Calculated properties

## amorphous InGaZnO4 of low density (5.53 g/cm³), O atom (bonded to 2 In, 1 Ga and 1 Zn; 3.16 Å from the defect) at an O vacancy holding two H (charge 0; as two H on metals; the missing O was bonded to 2 In and 2 Zn; nearest metals In at 2.0 Å, Zn at 2.2 Å, In at 2.3 Å, Zn at 2.5 Å and Zn at 3.5 Å)
r²SCAN results
remark: such values missed their lab check; a learned potential made the glass
¹⁷O quadrupole coupling constant (C_Q): 1.52 MHz
quadrupole asymmetry parameter η: 0.49